Calculated properties

formula & space group & case & method & remark & result \\
\hline
alpha-cristobalite SiO$_2$ (101) surface carrying 4.9 × 10¹⁴ single silanols/cm² & - & band of the Mo-N stretch of N bonded to two C and Mo (3 modes per cell) at the reacting site after the step O-H* + Mo(NMe2)4 → O-Mo(NMe2)3* + HNMe2, 1.6 nm² per periodic cell & PBEsol & the product may have lower forms & average length of the bonds undergoing the stretching vibration 1.935 Å \\
gaseous CoBr & - & name: cobalt monobromide & binary-encounter-Bethe (BEB) theory on G0W0 levels//ωB97X-D3(BJ) & not checked against measurements & total electron-impact ionization cross section at 70 eV 8.09 Å²; total electron-impact ionization cross section at 100 eV 8.16 Å²; total electron-impact ionization cross section at 200 eV 7.07 Å²; total electron-impact ionization cross section at 500 eV 4.58 Å²; total electron-impact ionization cross section at 1000 eV 2.90 Å² \\
reaction Ni(Me-amd)2* → Ni(CH3NC(CH3)NCH2)(Me-amd)* + H* on Al/Ni-terminated NiAl(110) precovered with 7.3 CH3 per nm² & - & 1.64 nm² cell, Me-amd: N,N'-dimethylacetamidinate & RPBE//rev-vdW-DF2 & the barrier may be far too high, as the path may not begin at the reactant's lowest pose; the surface itself rearranges; the layer rearranges into a higher form than its reference, and a lower one may exist & transition-state energy relative to the gas-phase reactant 4.45 eV \\
In3AlAs4 & P-43m & Nb on In's site, an ordered alloy & r2SCAN+rVV10 & - & niobium Bader net charge at a total defect charge of +2 1.48 e; niobium Bader net charge at a total defect charge of +1 1.38 e; niobium Bader net charge at a total defect charge of 0 1.24 e \\
the gas-phase abstraction Ir(EtCp)(CO)2 + OH → Ir(cyclo[C(CH2CH2)CHCHCHCH])(CO)2 + H2O & - & - & PW6B95-D3(BJ)//ωB97X-D3(BJ) & the same calculation in ωB97M-V missed its lab check on activation energies & Δ‡H at 298 K (doublet PES, referenced to separated reactants) -15.8 kJ/mol \\
added helium atom in amorphous Ti$_{35}$Al$_{15}$N$_{50}$ & - & mean over cells, most stable site half filled in equilibrium with ideal He gas & r2SCAN & not checked against measurements; the glass itself settled at a site, which makes this unsure; a most stable site has a host atom moved to another place, and a lower one may have been missed; a learned potential made the glass & log₁₀(P$_{gas}$/1 bar) at T = 25 °C 17.3; log₁₀(P$_{gas}$/1 bar) at T = 100 °C 15.0; log₁₀(P$_{gas}$/1 bar) at T = 400 °C 10.9 \\
Si(SiH$_3$)$_3$-Cl + OH⁻ (Si-Cl cleavage in water, cluster model of halogen-etched Si) & - & with 2 extra water molecules treated explicitly, 1 mol L⁻¹ etchant, direct pathway involving no adduct & ωB97M-V/SMD//B3LYP-D4 & this method missed its lab check; no saddle was found, so a constrained structure stands in for it & apparent electronic barrier ΔE‡ from the separated reactants, Si-O forms, Si-Cl breaks and H transfer -22.0 kJ/mol \\
clean InAs(001) with the β2(2×4) reconstruction & - & reaction Sb(CH3)3(g) → Sb(CH3)2* + CH3* (dissociative adsorption) at the two atoms of one dimer (bare As and bare As), top-layer dimer, 2.96 nm² cell & r2SCAN+rVV10 & this method missed its lab check on barriers; a higher saddle may lie on the way; the adsorbed state is at another site; the saddle covers only part of the step & ΔE‡ (from the adsorbed state) 2.59 eV \\
W$_2$C & No. 162 & Be in an interstitial position & r2SCAN & - & Be Bader charge 1.15 e; local magnetic moment on Be 0 Bohr magnetons; relaxation volume ΔV$_{rel}$ 6.2 Å^3; closest Be-C contact 1.84 Å; closest Be-W contact 2.24 Å \\
A-La$_2$O$_3$ & - & Ti on the La site, charge +2, spin 1/2, about Cs symmetry, nucleus: La with 7 O at 2.33 to 2.76 Å, 2.76 Å from the atom with the most spin, mean of 2 alike & DD-PBE0 on HSE06 geometries & - & spin-up minus spin-down electron count in the atom's Voronoi cell -0.004 electrons \\
hexagonal GaN & - & Ca on the Ga site neighboring Mg on the Ga site, charge 0, spin 1, about C1 symmetry, nucleus: Ga with 4 N at 1.93 to 1.94 Å, 1.93 Å from the atom with the most spin & HSE06 & the isotropic part lacks core polarization & gallium-69 hyperfine parameter along the principal axis of weakest coupling -49.2 MHz; intermediate-magnitude principal value of the ⁶⁹Ga hyperfine tensor -50.7 MHz; ⁶⁹Ga A-tensor eigenvalue of largest magnitude -51.5 MHz \\
SiCH3* → CH3* + Si* on the Co/Si-terminated CoSi2(110) surface & - & - & harmonic transition-state theory on r2SCAN+rVV10//rev-vdW-DF2 & the same calculation in rev-vdW-DF2 missed its lab check on barriers & log10 of the forward rate coefficient in s⁻¹ at 200 °C -7.2; log10 of the forward rate coefficient in s⁻¹ at 300 °C -3.8; log10 of the forward rate coefficient in s⁻¹ at 400 °C -1.3; common logarithm of the rate constant of the back reaction in s⁻¹ per site, at 300 °C and unit coverages 3.6 \\
Zn solute at the Σ7(321)[$\bar{1}$11] STGB of fcc Ir & - & substitutional at the most open Ir site, one solute per 0.83 nm² & r2SCAN & this method missed its lab check & solute binding energy relative to a substitutional site in bulk Ir, negative if bound -0.14 eV \\
scission of surface-bound SiH$_2$N(CH$_3$)$_2$ into surface-bound N(CH$_3$)$_2$ and SiH$_2$ on the Si/Ti termination of Ti$_5$Si$_3$(0001) & - & - & r2SCAN+rVV10//rev-vdW-DF2 & not checked against measurements; run without spin, with rev-vdW-DF2's change with spin added; the program warned about an electronic state & reaction energy for separately adsorbed reactants and products 0.09 eV \\
ferroelectric orthorhombic HfO$_2$ & - & Fe on the Hf site & r2SCAN with HSE06 band edges & less sure for a partly filled d or f shell; the host's gap may be too narrow; this method missed its lab check & transition level ε(−2/−1) measured from the VBM 3.60 eV; transition level ε(−2/−1) measured down from the CBM 2.48 eV \\
a-Ga-Zn-O (cation ratio Ga:Zn = 5:1) & - & Ga atom (bonded to 4 O; 3.01 Å from the defect) at an O vacancy holding one H (charge +1; as H on metal; the missing O was bonded to 3 Ga; nearest metals Ga at 1.6 Å, Ga at 1.9 Å, Ga at 3.0 Å, Ga at 3.2 Å and Ga at 3.6 Å) & LAK on r2SCAN geometries & such values missed their lab check; a learned potential made the glass; includes a lasting rearrangement of the glass & C_Q(⁷¹Ga) 14.9 MHz \\
Y & No. 194 & cleavage along the (10$\bar{1}$1) plane, cleaved between atomic layers spaced 2.32 Å apart & r2SCAN & a lower, probably false magnetic state was set aside & normal traction T$_n$ at rigid opening δ = 0.15 Å 3.14 GPa; normal traction T$_n$ at rigid opening δ = 0.3 Å 5.44 GPa; normal traction T$_n$ at rigid opening δ = 0.45 Å 7.03 GPa; normal traction T$_n$ at rigid opening δ = 0.6 Å 8.02 GPa; normal traction T$_n$ at rigid opening δ = 0.8 Å 8.67 GPa; normal traction T$_n$ at rigid opening δ = 0.96 Å 8.80 GPa \\
cassiterite (SnO$_2$) & - & Zn on the Sn site neighboring the O vacancy, charge +1, spin 1/2, about Cs symmetry, nucleus: Sn with 6 O at 2.04 to 2.08 Å, 4.77 Å from the atom with the most spin, mean of 2 alike & r2SCAN on HSE06 geometries & - & spin-up minus spin-down electron count in the atom's Voronoi cell 0.000 electrons \\
amorphous multicomponent oxide with In, Ga and Zn cations in a mole ratio of 1:2:1 & - & Ga atom (bonded to 4 O; 3.93 Å from the defect) at an O vacancy with one H 3.3 Å away (charge -1; as H on metal; the missing O was bonded to 2 Ga and 1 Zn; the metals nearest to the vacant site are In at 1.5 Å, Ga at 1.8 Å, Zn at 2.1 Å, In at 3.2 Å and Ga at 3.3 Å) & r2SCAN & such values missed their lab check; a learned potential made the glass; metals trap two of the electrons, and in HSE06 such forms are almost never as stable as charge +1; the sign means little, as η is near 1 & C_Q(⁷¹Ga) -11.7 MHz; EFG tensor asymmetry 0.97 \\
gas-phase dissociative ionization e⁻ + Co(NH2)(iPr-amd) → Co(NH2)⁺ + iPr-amd + 2 e⁻ & - & iPr-amd: N,N'-diisopropylacetamidinato & B2GP-PLYP-D3(BJ)//ωB97X-D3(BJ) & not checked against measurements & thermochemical reaction threshold ΔE(0 K) 11.49 eV \\
α-Al$_2$O$_3$ & - & La on the Al site neighboring Y on the Al site, charge -1, spin 1/2, about C1 symmetry, nucleus: O with 3 Al at 1.78 to 1.97 Å and 1 La at 2.18 Å, 3.19 Å from the atom with the most spin & HSE06 & - & ¹⁷O hyperfine coupling (A$_{xx}$ + A$_{yy}$ + A$_{zz}$)/3 -60.4 MHz; anisotropic ¹⁷O hyperfine coupling constant b (A∥ = a + 2b) -7.14 MHz; quadrupolar coupling constant χ of oxygen-17 3.61 MHz; asymmetry parameter of the electric-field-gradient (EFG) tensor 0.89; spin-up minus spin-down electron count in the atom's Voronoi cell 0.109 electrons; l = 0 projected spin population in the atom's PAW sphere 0.006 electrons \\
a-In-Zn-O (cation ratio In:Zn = 5:1) & - & Zn atom (neighbours O at 1.95, 1.96, 2.02 and 2.05 Å; nearest metal Zn at 3.10 Å), no defects, quench #7 & r2SCAN & not checked against measurements; a learned potential made the glass & initial-state Zn 1s core-level shift (CLS) from the mean Zn binding energy in the defect-free film 0.03 eV \\
(OH + H)/GaAs(110) (one Ga-OH bond per top Ga, one As-H bond per top As) & - & Al atom (in C2H6Al; bonded to 2 C, and to 2 O of the surface) of the adsorbed product of the step O-H* + AlMe3 → O-AlMe2* + CH4, adsorbed at an areal density of 0.74/nm² & r2SCAN ΔSCF on r2SCAN+rVV10 geometries & its lab check passed, but had no case like this; the surface is metastable, as it has a lower form; its calibration, in a metal, may not carry over; the product may have lower forms & E$_B$(Al 2p3/2) (adsorbate-free surface E$_{vac}$ = 0, calibrated to one experimental line) 77.14 eV \\
amorphous multicomponent oxide with In, Ga and Zn cations in a mole ratio of 3:2:1 & - & O atom (neighbours Ga at 1.80 Å (which has 4 O), In at 2.10 Å (5 O), In at 2.16 Å (6 O)), pristine structure from quench run 6, 1 eV line broadening, absolute energy scale set by the measured peak of ZnO & r2SCAN with half a core hole & not checked against measurements; a learned potential made the glass & O K-edge absorption cross section at the 1st of 2 peaks 1.20 Mb; cross section at the 2nd of 2 maxima in the O K-edge NEXAFS 0.89 Mb \\